- Ga₂Ti₆C (space group Fm-3m), silicon-on-gallium substitution, 1 in 8: optPBE-vdW (remark: doubtful) net spin magnetic moment per cell 5.016 Bohr magnetons
- Zn₃Cd₂Mg₃S₈ (space group Pm), gallium-on-magnesium substitution (site 3 of 3), 1 in 6: DFT (r2SCAN) (remark: doubtful: the moment doesn't fit the electron count, so bands are partly filled on this k-mesh) net spin magnetic moment per cell 0.703 Bohr magnetons, largest on-site spin moment 0.181 Bohr magnetons
- thortveitite-type Sc2Ge2O7 (space group C2/m), P substituting for Ge, 1 in 6: DFT (PBEsol) net spin magnetic moment per cell 0.968 Bohr magnetons, largest on-site spin moment 0.172 Bohr magnetons
- zinc hexafluorostannate (ZnSnF₆) (space group R-3), gallium-on-tin substitution, 1 in 4: BEEF-vdW net spin magnetic moment per cell 1 Bohr magnetons, largest on-site spin moment 0.111 Bohr magnetons
- NbCoSr₂O₆ (space group Fm-3m), rubidium-on-strontium substitution, 1 in 8: DFT (PBEsol) (remark: doubtful) net spin magnetic moment per cell 0.334 Bohr magnetons, largest on-site spin moment 0.066 Bohr magnetons
- Ruddlesden-Popper dibarium stannate, lithium-on-tin substitution, 1 in 5: DFT (PBEsol) net spin magnetic moment per cell 3 Bohr magnetons, largest on-site spin moment 0.515 Bohr magnetons
- ditantalum pentoxide (Ta₂O₅) (space group Cmmm), molybdenum-on-tantalum substitution, 25% Mo: MGGAC net spin magnetic moment per cell 1.003 Bohr magnetons, largest on-site spin moment 0.868 Bohr magnetons
- MgV2O4 (space group I41/amd), Na substituting for Mg, 1 in 4: HSE12 (remark: not the ground state) net spin magnetic moment per cell 15 Bohr magnetons, largest on-site spin moment 1.648 Bohr magnetons